First-principles data

Task: estimate the r2SCAN meta-GGA result for FeLaN$_2$ in I-42d.
Answer: bulk modulus B 117 GPa

Task: estimate the r2SCAN meta-GGA result for Fe4Rh3Pd in P4/mmm.
Answer: bulk modulus B 203 GPa

Q: What does r2SCAN meta-GGA give for Ca2BiO4 in Pbam?
A: The bulk modulus B is 112 GPa.

Q: What does r2SCAN meta-GGA give for Al$_2$CaKF$_9$ in C222$_1$?
A: The bulk modulus B is 48 GPa.

Q: What does r²SCAN+rVV10 give for CsCl-type RbBr in Pm-3m?
A: The bulk modulus B is 20 GPa.
Measurements on RbBr (Pm-3m) find a bulk modulus of 14.8 GPa (CsCl structure, high-pressure phase, equation-of-state fit extrapolated to zero pressure, high-pressure X-ray diffraction).

Q: What does r2SCAN meta-GGA give for TaAl$_2$KO$_6$ in C2/m?
A: The bulk modulus B is 191 GPa.

Task: estimate the r²SCAN+U result for AlMnO$_3$ in P-1.
Answer: bulk modulus B 211 GPa

Task: estimate the r2SCAN meta-GGA result for ZrWO2N2 in P21.
Answer: bulk modulus B 207 GPa

Q: What does r2SCAN meta-GGA give for SrCo5P3 in Cmcm?
A: The bulk modulus B is 166 GPa.

Task: estimate the r²SCAN+rVV10 result for Th$_2$SbTe in Fm-3m.
Answer: bulk modulus B 91 GPa

Q: What does r2SCAN meta-GGA give for Mo5As4 in I4/m?
A: The bulk modulus B is 162 GPa.

Task: estimate the r2SCAN meta-GGA result for Mg3CrSe4 in Pm-3m.
Answer: bulk modulus B 70 GPa

Task: estimate the r²SCAN+U+rVV10 result for Cu$_3$CaO$_4$ in P4/mmm.
Answer: bulk modulus B 118 GPa

Q: What does r2SCAN meta-GGA give for Mn$_3$Cu$_2$Se$_4$ in P-43m?
A: The bulk modulus B is 57 GPa.

Task: estimate the r²SCAN+rVV10 result for MgBeTe2 in Pna21.
Answer: bulk modulus B 48 GPa

Q: What does r2SCAN meta-GGA give for Ir$_3$CoU$_2$ in P6$_3$/mmc?
A: The bulk modulus B is 193 GPa.

Q: What does r²SCAN+U give for Mn$_5$Zn$_3$O$_8$ in P6$_3$mc?
A: The bulk modulus B is 130 GPa.

Q: What does r²SCAN+rVV10 give for SnTl$_4$S$_4$ in C2/m?
A: The bulk modulus B is 29 GPa.

Task: estimate the r²SCAN+U result for VP$_2$O$_7$ in P2$_1$.
Answer: bulk modulus B 71 GPa

Q: What does r²SCAN+U give for In$_2$NiNa$_2$O$_5$ in R3m?
A: The bulk modulus B is 114 GPa.

Q: What does r²SCAN+U give for ScCrO4 in I41/amd?
A: The bulk modulus B is 162 GPa.

Task: estimate the r2SCAN meta-GGA result for BaI6K2Mg in No. 36.
Answer: bulk modulus B 11 GPa

Q: What does r²SCAN+U give for VP$_2$O$_6$ in C2/c?
A: The bulk modulus B is 67 GPa.

Q: What does r²SCAN+rVV10 give for PbPd$_2$Na in Fm-3m?
A: The bulk modulus B is 92 GPa.